Calculated properties

Formula  Case  Functional  Remark  Result
the aqueous cleavage of the Si-H bond of SiH(NH2)2-H (a cluster model of hydrogen-rich nitride or polysilazane) by HF2⁻  3 further explicit waters, etchant at 1 mol/L, associative path  DLPNO-CCSD(T)/CBS//B3LYP-D4 plus ωB97M-V/SMD solvation  this method missed its lab check; the change with temperature is unreliable; probably overstates the barrier, as another protonated group would leave first  log10 of the reaction rate per bond in 1/s from the Eyring equation at 80 °C with 1 M etchant -1.8
aqueous Si-O scission with H<sub>3</sub>PO<sub>4</sub> as the etching species (SiH<sub>2</sub>(GeH<sub>3</sub>)-OH cluster for SiGe)  3 further explicit waters, etchant at 1 mol/L, direct path with no adduct  r2SCAN-D4/SMD//B3LYP-D4  this method missed its lab check; the change with temperature is unreliable  log10 of the reaction rate per bond in 1/s from the Eyring equation at 80 °C with 1 M etchant 2.4; log10 of the reaction rate per bond in 1/s from the Eyring equation at 160 °C with 1 M etchant 2.5
aqueous cleavage of the Si-O bond of Si(CH3)2-O in the ring Si(CH3)2O(SiH2O)3 (a cluster model of a low-k organosilicate) by water  3 further explicit waters, in pure water, direct path with no adduct  ωB97M-V/C-PCM//B3LYP-D4  this method missed its lab check; the change with temperature is unreliable  base-10 logarithm of the per-bond Eyring rate (s⁻¹) in neat water at 80 °C -9.9; base-10 logarithm of the per-bond Eyring rate (s⁻¹) in neat water at 160 °C -7.6
the aqueous cleavage of the Si-Ge bond of SiH2(GeH3)-GeH3 (a cluster model of SiGe) by HF  no further explicit waters, etchant at 1 mol/L, direct path with no adduct  DLPNO-CCSD(T)/CBS//B3LYP-D4 plus ωB97M-V/SMD solvation  this method missed its lab check; the change with temperature is unreliable; ωB97M-V's barriers for Ge and SiGe are far above those from measured etch rates  log10 of the reaction rate per bond in 1/s from the Eyring equation at 80 °C with 1 M etchant -17.9
the aqueous oxidation of the Ge-H bond of GeH2(GeH3)-H (a cluster model of germanium) by ClO⁻  3 further explicit waters, etchant at 1 mol/L, one-step oxidation  PBE0-D3(BJ)/SMD//B3LYP-D4  this method missed its lab check; the change with temperature is unreliable; B3LYP-D4 and ωB97M-V disagree, so the saddle may be misplaced; only the oxidant's O transfer was searched, and its Cl transfer may be much faster; ωB97M-V's barriers for Ge and SiGe are far above those from measured etch rates  log10 of the reaction rate per bond in 1/s from the Eyring equation at 80 °C with 1 M etchant -4.3
hydrolysis of the Si-Si bond in SiF<sub>3</sub>-SiH<sub>2</sub>F (a cluster model of silicon) in aqueous solution  3 further explicit waters, in pure water, associative path  PBE0-D3(BJ)/SMD//B3LYP-D4  this method missed its lab check; the change with temperature is unreliable  base-10 logarithm of the per-bond Eyring rate (s⁻¹) in neat water at 80 °C -0.7; base-10 logarithm of the per-bond Eyring rate (s⁻¹) in neat water at 160 °C 0.3
ring opening of Si(OH)<sub>2</sub>O(SiH<sub>2</sub>O)<sub>2</sub>, a cluster model of strained SiO<sub>2</sub>, by H<sub>2</sub>F<sub>3</sub>⁻ in aqueous solution at the Si–O bond of Si(OH)<sub>2</sub>-O  3 further explicit waters, etchant at 1 mol/L, associative path  ωB97M-V/C-PCM//B3LYP-D4  this method missed its lab check; the change with temperature is unreliable  log10 of the reaction rate per bond in 1/s from the Eyring equation at 80 °C with 1 M etchant 2.0
Si-O bond breaking by acid hydrolysis (H<sub>3</sub>O⁺, aqueous) in the Si(CH<sub>3</sub>)F<sub>2</sub>-OSiH<sub>3</sub> cluster model of a low-dielectric-constant organosilicate  3 further explicit waters, etchant at 1 mol/L, associative path  PBE0-D3(BJ)/SMD//B3LYP-D4  this method missed its lab check; the change with temperature is unreliable; probably too high, as the hydronium must stay beside the bond  log10 of the reaction rate per bond in 1/s from the Eyring equation at 80 °C with 1 M etchant -3.1; log10 of the reaction rate per bond in 1/s from the Eyring equation at 160 °C with 1 M etchant -2.1
aqueous-phase hydrolysis of the Mo-O linkage by H<sub>3</sub>O⁺ in the MoO<sub>2</sub>(OH)-OMoO<sub>2</sub>OH cluster representing MoO<sub>3</sub>  no further explicit waters, etchant at 1 mol/L, hydrolysis  ωB97M-V/C-PCM//B3LYP-D4  this method missed its lab check; the change with temperature is unreliable; rough, as its top isn't a saddle; the metal has fewer neighbors than in many solids, so may react far more easily than its film; the metal may hold too few waters; with so few waters the barrier may be far off; ωB97M-V's barriers on metals are below measured ones; forms with a further bridge, which can be much lower, were left out  log10 of the reaction rate per bond in 1/s from the Eyring equation at 80 °C with 1 M etchant 0.0; log10 of the reaction rate per bond in 1/s from the Eyring equation at 160 °C with 1 M etchant 1.1
aqueous cleavage of the Si-O bond of Si(OH)3-OB(OH)3⁻ (a cluster model of borosilicate glass) by F⁻ with NH4⁺  3 further explicit waters, etchant at 1 mol/L, its parts already together, associative path  r2SCAN-D4/SMD//B3LYP-D4  this method missed its lab check; the change with temperature is unreliable  per-bond log10 TST rate (rate in s⁻¹) for 1 M preassociated etchant at T = 80 °C 5.3
aqueous cleavage of the Si-N bond of Si(NHSiH<sub>3</sub>)<sub>2</sub>(OH)-NHSiH<sub>3</sub> (a cluster model of silicon nitride) by acetic acid  3 further explicit waters, etchant at 1 mol/L, associative path  r2SCAN-D4/SMD//B3LYP-D4  this method missed its lab check; the change with temperature is unreliable; ωB97M-V's Si-N barriers are far below those from measured etch rates  log10 of the reaction rate per bond in 1/s from the Eyring equation at 80 °C with 1 M etchant 3.8
wet-etch scission of the Si-Si bond of the Si-rich SiN_x model cluster SiH<sub>2</sub>(NH<sub>2</sub>)-SiH<sub>3</sub> by HF<sub>2</sub>⁻  3 further explicit waters, etchant at 1 mol/L, associative path  ωB97M-V/C-PCM//B3LYP-D4  this method missed its lab check; the change with temperature is unreliable  log10 of the reaction rate per bond in 1/s from the Eyring equation at 80 °C with 1 M etchant 3.3
rupture of the silicon–silicon bond in a SiH<sub>2</sub>(OH)-SiH<sub>3</sub> cluster representing silicon by HF together with H<sub>3</sub>O⁺ in aqueous medium  3 further explicit waters, etchant at 1 mol/L, its parts already together, associative path  LC-ωPBE-D3(BJ)/SMD//B3LYP-D4  this method missed its lab check; the change with temperature is unreliable  per-bond log10 TST rate (rate in s⁻¹) for 1 M preassociated etchant at T = 80 °C -6.3
wet-etch step cleaving the Ge-H bond of GeH<sub>2</sub>(SiH<sub>3</sub>)-H (SiGe cluster model) with HF and H<sub>3</sub>O⁺ in water  3 further explicit waters, etchant at 1 mol/L, its parts already together, direct path with no adduct  ωB97M-V/C-PCM//B3LYP-D4  this method missed its lab check; the change with temperature is unreliable; ωB97M-V's barriers for Ge and SiGe are far above those from measured etch rates  per-bond log10 TST rate (rate in s⁻¹) for 1 M preassociated etchant at T = 80 °C -9.6
the aqueous cleavage of the Zr-N bond of ZrF3-NHZr(OH)3 (a cluster model of the oxidised surface of a nitride of Zr) by acid hydrolysis with H3O⁺  3 further explicit waters, etchant at 1 mol/L, hydrolysis  PBE0-D3(BJ)/SMD//B3LYP-D4  this method missed its lab check; the change with temperature is unreliable; the metal has fewer neighbors than in many solids, so may react far more easily than its film; the metal may hold too few waters; ωB97M-V's barriers on metals are below measured ones; forms with a further bridge, which can be much lower, were left out  log10 of the reaction rate per bond in 1/s from the Eyring equation at 80 °C with 1 M etchant 4.0; log10 of the reaction rate per bond in 1/s from the Eyring equation at 160 °C with 1 M etchant 5.7
silicon nitride wet-etch step in which aqueous HF with H<sub>3</sub>PO<sub>4</sub> breaks the Si-N bond of the model cluster Si(NH<sub>2</sub>)(OH)<sub>2</sub>-NHSiH<sub>3</sub>  3 further explicit waters, etchant at 1 mol/L, its parts already together, associative path  LC-ωPBE-D3(BJ)/SMD//B3LYP-D4  this method missed its lab check; the change with temperature is unreliable; probably overstates the barrier, as another protonated group would leave first; ωB97M-V's Si-N barriers are far below those from measured etch rates  per-bond log10 TST rate (rate in s⁻¹) for 1 M preassociated etchant at T = 80 °C 4.0; per-bond log10 TST rate (rate in s⁻¹) for 1 M preassociated etchant at T = 160 °C 5.9
oxidation of the Si-Si bond in the silicon cluster model Si(SiH<sub>3</sub>)(OH)<sub>2</sub>-SiH<sub>3</sub> by H<sub>2</sub>O<sub>2</sub> in aqueous solution  1 further explicit water, etchant at 1 mol/L, multistep oxidation  DLPNO-CCSD(T)/CBS//B3LYP-D4 plus ωB97M-V/SMD solvation  this method missed its lab check; the change with temperature is unreliable  log10 of the reaction rate per bond in 1/s from the Eyring equation at 80 °C with 1 M etchant -5.8
OH⁻-mediated scission of the Si–O bond of the SiGe cluster model SiH<sub>2</sub>(GeH<sub>3</sub>)-OH in water  3 further explicit waters, etchant at 1 mol/L, associative path  PBE0-D3(BJ)/SMD//B3LYP-D4  this method missed its lab check; the change with temperature is unreliable  log10 of the reaction rate per bond in 1/s from the Eyring equation at 80 °C with 1 M etchant 3.7
Si-Br acid hydrolysis of Si(SiH<sub>3</sub>)<sub>3</sub>-Br with H<sub>3</sub>O⁺ (halogen-etched Si cluster model, aqueous)  1 further explicit water, etchant at 1 mol/L, associative path  LC-ωPBE-D3(BJ)/SMD//B3LYP-D4  this method missed its lab check; the change with temperature is unreliable; rough, as its top isn't a saddle; with so few waters the barrier may be far off  log10 of the reaction rate per bond in 1/s from the Eyring equation at 80 °C with 1 M etchant -6.4; log10 of the reaction rate per bond in 1/s from the Eyring equation at 160 °C with 1 M etchant -4.3
aqueous cleavage of the Si-O bond of Si(OH)3-OAl(OH)3⁻ (a cluster model of a silicate of Al) by water (helped by H3PO4)  3 further explicit waters, etchant at 1 mol/L, associative path  ωB97M-V/SMD//B3LYP-D4  this method missed its lab check; the change with temperature is unreliable; the metal has fewer neighbors than in many solids, so may react far more easily than its film; the metal may hold too few waters; forms with a further bridge, which can be much lower, were left out  log10 of the reaction rate per bond in 1/s from the Eyring equation at 80 °C with 1 M etchant 1.8; log10 of the reaction rate per bond in 1/s from the Eyring equation at 160 °C with 1 M etchant 1.9
aqueous-phase hydrolysis of the Si-N linkage by H<sub>3</sub>O⁺ in the SiF<sub>3</sub>-N(CH<sub>3</sub>)SiH<sub>3</sub> cluster representing SiCN  3 further explicit waters, etchant at 1 mol/L, associative path  ωB97M-V/C-PCM//B3LYP-D4  this method missed its lab check; the change with temperature is unreliable; ωB97M-V's Si-N barriers are far below those from measured etch rates  log10 of the reaction rate per bond in 1/s from the Eyring equation at 80 °C with 1 M etchant 0.2; log10 of the reaction rate per bond in 1/s from the Eyring equation at 160 °C with 1 M etchant 0.6
oxidation of the Si-Si bond in the silicon cluster model SiH<sub>2</sub>(SiH<sub>3</sub>)-SiH<sub>3</sub> by H<sub>2</sub>SO<sub>5</sub> in aqueous solution  3 further explicit waters, etchant at 1 mol/L, its parts already together, one-step oxidation  r2SCAN-D4/SMD//B3LYP-D4  this method missed its lab check; another saddle is lower in this method  per-bond log10 TST rate (rate in s⁻¹) for 1 M preassociated etchant at T = 25 °C -2.9
aqueous cleavage of the Si-C bond of SiF3-CH=CH2 (a cluster model of a low-k film, as made or after a plasma) by acid hydrolysis with H3O⁺  3 further explicit waters, etchant at 1 mol/L, associative path  ωB97M-V/C-PCM//B3LYP-D4  this method missed its lab check; the change with temperature is unreliable; probably too high, as the hydronium must stay beside the bond  log10 of the reaction rate per bond in 1/s from the Eyring equation at 80 °C with 1 M etchant -12.8; log10 of the reaction rate per bond in 1/s from the Eyring equation at 160 °C with 1 M etchant -10.0
the aqueous cleavage of the Si-Si bond of Si(OH)2-Si on an edge of a ten-atom cage cut from silicon and capped with H, as on a (100) face (a cluster model of silicon) by F⁻ with NH4⁺  3 further explicit waters, etchant at 1 mol/L, its parts already together, associative path  ωB97M-V/C-PCM//B3LYP-D4  this method missed its lab check; the change with temperature is unreliable  per-bond log10 TST rate (rate in s⁻¹) for 1 M preassociated etchant at T = 80 °C 5.0
breaking of the Ti-O bond of Ti(OSiH<sub>3</sub>)<sub>2</sub>(OH)-OSiH<sub>3</sub> by water in aqueous solution (a model cluster for titanium silicate)  3 further explicit waters, in pure water, hydrolysis  ωB97M-V/C-PCM//B3LYP-D4  this method missed its lab check; the change with temperature is unreliable; the metal has fewer neighbors than in many solids, so may react far more easily than its film; the metal may hold too few waters; ωB97M-V's barriers on metals are below measured ones; forms with a further bridge, which can be much lower, were left out  base-10 logarithm of the per-bond Eyring rate (s⁻¹) in neat water at 80 °C 4.0; base-10 logarithm of the per-bond Eyring rate (s⁻¹) in neat water at 160 °C 3.8
aqueous Si-O scission with H<sub>3</sub>PO<sub>4</sub> as the etching species (SiF<sub>3</sub>-OSiH<sub>3</sub> cluster for SiO<sub>2</sub>)  1 further explicit water, etchant at 1 mol/L, associative path  LC-ωPBE-D3(BJ)/SMD//B3LYP-D4  this method missed its lab check; the change with temperature is unreliable  log10 of the reaction rate per bond in 1/s from the Eyring equation at 80 °C with 1 M etchant 3.0; log10 of the reaction rate per bond in 1/s from the Eyring equation at 160 °C with 1 M etchant 3.0
oxidation of the Si-Si bond in the silicon cluster model Si(SiH<sub>3</sub>)(OH)<sub>2</sub>-SiH<sub>3</sub> by Br<sub>2</sub> in aqueous solution  3 further explicit waters, etchant at 1 mol/L, one-step oxidation  PBE0-D3(BJ)/SMD//B3LYP-D4  this method missed its lab check; the change with temperature is unreliable  log10 of the reaction rate per bond in 1/s from the Eyring equation at 80 °C with 1 M etchant 4.6
the aqueous cleavage of the Ge-O bond of GeH(SiH3)2-OH (a cluster model of SiGe) by H3PO4  3 further explicit waters, etchant at 1 mol/L, associative path  PBE0-D3(BJ)/SMD//B3LYP-D4  this method missed its lab check; the change with temperature is unreliable  log10 of the reaction rate per bond in 1/s from the Eyring equation at 80 °C with 1 M etchant 5.1; log10 of the reaction rate per bond in 1/s from the Eyring equation at 160 °C with 1 M etchant 4.8
aqueous cleavage of the Ga-O bond of [Ga(OH)3-OSi(OH)3]⁻ (a cluster model of a silicate of Ga) by H2O2 (keeping its O-O bond)  3 further explicit waters, etchant at 1 mol/L, a path on which the metal first binds the new group  r2SCAN-D4/SMD//B3LYP-D4  this method missed its lab check; the change with temperature is unreliable; the metal has fewer neighbors than in many solids, so may react far more easily than its film; the metal may hold too few waters; ωB97M-V's barriers on metals are below measured ones; forms with a further bridge, which can be much lower, were left out  log10 of the reaction rate per bond in 1/s from the Eyring equation at 80 °C with 1 M etchant 5.4
the aqueous oxidation of the Si-H bond of SiH3-H by peracetic acid with HF  3 further explicit waters, etchant at 1 mol/L, its parts already together, one-step oxidation  r2SCAN-D4/SMD//B3LYP-D4  this method missed its lab check; the change with temperature is unreliable  per-bond log10 TST rate (rate in s⁻¹) for 1 M preassociated etchant at T = 80 °C -0.9
aqueous-phase attack of the OH⁻ ion that cleaves the Si–N bond of SiF<sub>3</sub>-NHSiH<sub>3</sub> (a cluster representing silicon nitride)  2 further explicit waters, etchant at 1 mol/L, associative path  DLPNO-CCSD(T)/CBS//B3LYP-D4 plus ωB97M-V/SMD solvation  this method missed its lab check; the change with temperature is unreliable; ωB97M-V's Si-N barriers are far below those from measured etch rates  log10 of the reaction rate per bond in 1/s from the Eyring equation at 80 °C with 1 M etchant 3.3
aqueous Si-N bond scission in Si(SiH<sub>3</sub>)<sub>2</sub>(NH<sub>2</sub>)-NHSiH<sub>3</sub>, a silicon-rich nitride cluster, by H<sub>3</sub>PO<sub>4</sub>  3 further explicit waters, etchant at 1 mol/L, associative path  ωB97M-V/C-PCM//B3LYP-D4  this method missed its lab check; the change with temperature is unreliable; rough, as its top isn't a saddle; ωB97M-V's Si-N barriers are far below those from measured etch rates  log10 of the reaction rate per bond in 1/s from the Eyring equation at 80 °C with 1 M etchant 7.2; log10 of the reaction rate per bond in 1/s from the Eyring equation at 160 °C with 1 M etchant 6.4